DFT results

With WC, we obtain for a neutral H interstitial defect (H$_\text{i}$) in V$_6$IrAl (Pm$\bar{3}$, No. 200) (simulation box of 32 atoms) a N(E) within ~0.4 eV of E$_F$ of 0.978 states/eV per atom.
Calculations on a neutral H interstitial defect (H$_\text{i}$) in HfZn$_8$ (I4/mmm, No. 139) (simulation box of 27 atoms) with r2SCAN meta-GGA yield a N(E) within ~0.4 eV of E$_F$ of 0.317 states/eV per atom.
Calculations on niobium disulfide (R$\bar{3}$m, No. 166) with rev-vdW-DF2 yield a N(E) within ~0.4 eV of E$_F$ of 0.510 states/eV per atom.
Calculations on Hf$_3$InN$_2$ (P6$_3$/mmc, No. 194) with DFT (PBEsol) yield a N(E) within ~0.4 eV of E$_F$ of 0.445 states/eV per atom.
Calculations on NbSn$_2$ (I4/mcm, No. 140) with r2SCAN meta-GGA yield a N(E) within ~0.4 eV of E$_F$ of 0.554 states/eV per atom.
With r²SCAN+rVV10, we obtain for CaZrMn$_4$Si$_4$ (P4/mmm, No. 123) a N(E) within ~0.4 eV of E$_F$ of 0.462 states/eV per atom, a spin polarization ratio near the Fermi energy of -30.32 % and a maximum local spin moment of 2.460 μ_B.
Calculations on YbRu$_2$Ge$_2$ (I4/mmm, No. 139) with PBEsol+SOC yield a N(E) within ~0.4 eV of E$_F$ of 0.552 states/eV per atom.
With r2SCAN meta-GGA, we obtain for a Mn atom occupying a Nb lattice site (Mn$_\text{Nb}$) in Nb$_2$V$_3$Al (P6$_3$/mmc, No. 194) (1 of 12 replaced) a N(E) within ~0.4 eV of E$_F$ of 1.020 states/eV per atom, a spin polarization ratio near the Fermi energy of -1.29 %, a cell spin magnetic moment of 1.297 μ_B and a maximum local spin moment of 3.646 μ_B.
With r²SCAN+SOC, we obtain for a neutral vacant Ir site (Va$_\text{Ir}$) in IrRhCuSi (F$\bar{4}$3m, No. 216) (simulation box of 32 atoms) a N(E) within ~0.4 eV of E$_F$ of 0.423 states/eV per atom.
With r2SCAN meta-GGA, we obtain for a neutral vacant La site (Va$_\text{La}$) in LaPtAs (P6$_3$/mmc, No. 194) (simulation box of 24 atoms) a N(E) within ~0.4 eV of E$_F$ of 0.385 states/eV per atom.
Calculations on Ba$_2$PbRuO$_6$ (I4/m, No. 87) with DFT (PBEsol) yield a N(E) within ~0.4 eV of E$_F$ of 0.336 states/eV per atom, a spin polarization ratio near the Fermi energy of 28.90 % and a maximum local spin moment of 1.441 μ_B.
Calculations on a Pd atom occupying a Rh lattice site (Pd$_\text{Rh}$) (next to 1 Au and 6 La) in La$_6$Rh$_2$CoAu (R3, No. 146) (1 of 8 replaced) with DFT (PBEsol) yield a N(E) within ~0.4 eV of E$_F$ of 0.863 states/eV per atom.